Task: estimate the r2SCAN meta-GGA result for the (0001) facet of magnesium manganese oxide Mg2Mn3O8 (#166) (remark: may be polar).
Answer: surface energy per unit area 1.58 J m-2

Task: estimate the HSE06 hybrid DFT result for MnZrN2 (P3m1).
Answer: calculated direct gap Eg^dir 2.31 eV